First-principles data

ordered LiGaSe$_{1.5}$Te$_{0.5}$ (space group C2) | PBEsol | total (electronic + ionic) dielectric constant 9.3
BaLi2Te2 (space group I4/mmm) | PBEsol (remark: doubtful) | total (electronic + ionic) dielectric constant 17.1